Calculated properties

Within WC, LaPt₃ (Pm3̄m) (at the lattice parameters of LaSn₃) (remark: doubtful) is found to have a mean Fermi velocity ⟨v_F⟩ of 3.189 10⁵ m/s.